When an O atom (bonded to 3 In and 1 Zn at 2.00 to 2.22 Å) in InGaZnO₄ (amorphous, quench rate = 270 K/ps) (defect-free quenched configuration #6) is calculated with DFT-r2SCAN (remark: such values missed their lab check; a learned potential made the glass; the sign means little, as η is near 1), the quadrupole coupling C_Q of ¹⁷O is -1.91 MHz and the field-gradient asymmetry η is 0.90.